Calculated properties

When the (0001) surface plane of LiMgCl3 (space group #162) is calculated with r2SCAN+rVV10, the surface energy is 0.03 J m⁻².

When the (001) surface plane of Ac2MgSiAs (space group #129) is calculated with r²SCAN, the surface energy is 0.69 J m⁻².

We ran r²SCAN on the (100) surface plane of Th3Ge2 (space group #127) and found that its surface energy is 1.34 J m⁻².

When the (101) surface plane of platinum(II) sulfide (space group #131) is calculated with r2SCAN+rVV10, the surface energy is 1.15 J m⁻².

We ran r²SCAN on the (110) surface of AcGaGe (space group Imma) and found that its surface energy is 0.92 J m⁻².

When the (101) surface plane of LiLuO2 (space group #141) is calculated with r²SCAN, the surface energy is 1.01 J m⁻².

When the (100) surface plane of LaIn3 (space group #221) is calculated with r2SCAN+rVV10, the surface energy is 0.98 J m⁻².

We ran PBE on the (321) surface of Mo (space group Im-3m) and found that its surface energy is 3.01 J m⁻². Measurements on Mo (Im-3m) find a mean surface energy of 1.96 J/m² (solid at melting point).

We ran PBE on the (103) surface plane of ReIr2 (space group #139) and found that its surface energy is 2.57 J m⁻².

We ran r2SCAN+rVV10 on the (10-12) surface plane of zirconium thallium carbide MAX phase and found that its surface energy is 2.11 J m⁻².

When the (010) surface plane of BaPd2Si (space group #62) is calculated with r²SCAN, the surface energy is 0.90 J m⁻².

We ran optB86b-vdW on the (10-1) surface of Cu2GeI4 (space group C2/m) and found that its surface energy is 0.22 J m⁻².